Simulation summary

- Y4Co4Ga (C2/m, no. 12): r2SCAN, from the optical spectrum plasma energy of the free electrons 2.85 eV
- CaSnF4 (P4/nmm, no. 129): r2SCAN magnetic moment 0.00 μB per atom
- SrPdIn2 (Cmcm), (010) surface: r2SCAN+rVV10 work function 2.71 eV
- V3W5 (P4/mmm, no. 123): the Boltzmann equation for a metal (on r2SCAN's electron-phonon coupling, with PBEsol's spin-orbit correction) mean free path of electrons at 300 K in r2SCAN, with any correction for spin-orbit coupling 17.0 nm, phonon-limited resistivity at 300 K 5.84 μΩ cm, resistivity at 300 K of a square wire 8 nm wide in r2SCAN, with any correction for spin-orbit coupling 15.8 μΩ cm, Drude lifetime of the electrons at 300 K in r2SCAN, with any correction for spin-orbit coupling 21.0 fs, ratio of the highest to the lowest resistivity by direction in r2SCAN, with any correction for spin-orbit coupling 1.78, phonon-limited resistivity at 300 K along the best direction in r2SCAN, with any correction for spin-orbit coupling 4.99 μΩ cm
- diopside (CaMgSi2O6): HSE06 magnetic moment 0.00 μB per atom
- Sc3SeS2 (P63/mmc, no. 194): PBEsol volume 17.9 Å³ per atom
- ZrB (R-3m): PBEsol resistivity at 300 K of a square wire 8 nm wide 24.3 μΩ cm
- Ca3Fe2Re2O12 (P1, no. 1): r2SCAN bulk modulus 154 GPa
- K2MoO4 (C2/m): r2SCAN+rVV10 magnetic moment 0.00 μB per atom
- BaPd2S4 (P21/m): r2SCANh volume 22.4 Å³ per atom
- Ba3Cu4Sb4 (C2/m, no. 12): Ziman's formula (on r2SCAN's electron-phonon coupling, with PBEsol's spin-orbit correction) rise of the phonon-limited resistivity with temperature at 300 K in r2SCAN, with any correction for spin-orbit coupling 0.340 % per K
- BiGa2Se4 (P4/nnc, no. 126): Boltzmann equation in r2SCAN+rVV10 share of the lattice thermal conductivity that is tunnelling between modes at 300 K by the Boltzmann equation in r2SCAN 4.45 %, ratio of the best direction's lattice thermal conductivity to the worst's at 300 K by the Boltzmann equation in r2SCAN 2.12, lattice thermal conductivity in its worst direction at 300 K by the Boltzmann equation in r2SCAN 2.23 W/(m K), mean width of the phonons, as a share of their frequency, at 300 K by the Boltzmann equation in r2SCAN 1.28 %, mean lattice thermal conductivity at 300 K by the Boltzmann equation in r2SCAN 3.07 W/(m K)
- BaZnTe2O7 (Ama2, no. 40): a fit to the RPA's screening (on r2SCAN's bands) inverse range of the screening 1.38 Å⁻¹
- defect chalcopyrite CdIn2Te4: PBEsol, with the gap widened to HSE06's electronic permittivity with the gap widened to HSE06's 8.1, static permittivity with the gap widened to HSE06's 11.3
- CaZn3Te4 (I-42m, no. 121): HSE06 calculated least direct gap 2.13 eV, calculated band gap with spin-orbit coupling 1.86 eV, density 4.76 g/cm³, energy above competing phases 120 meV/atom
- Mn3Co4Ge6 (Cmm2, no. 35): r2SCAN magnetic moment 0.80 μB per atom